Crystal; Symmetry; Functional; Result
TlBi3O4Cl2; Amm2; r2SCAN+rVV10; CBM effective mass 0.37 mₑ
Sc3AlSe6; Cmc2_1; r2SCAN shifted to the HSE06 gap; "refractive index in the long-wavelength limit 2.79; high-frequency dielectric constant ε∞ 7.81; real part of the complex refractive index at 589 nm 3.13; Δn(λ → ∞) 0.073; birefringence at 589 nm 0.156; threshold energy for direct absorption of 1 per micrometer 2.37 eV"
Mg4Mn5Te3O18; C2/c; r2SCAN+U; "average Mg Bader charge 1.76 e; average Mn Bader charge 1.54 e; average Te Bader charge 3.45 e; average O Bader charge -1.39 e"
CaMoF6; R-3; r2SCAN+U; "average volume of calcium atoms by Bader partitioning 12.0 Å^3; average volume of molybdenum atoms by Bader partitioning 10.5 Å^3; average volume of fluorine atoms by Bader partitioning 17.1 Å^3"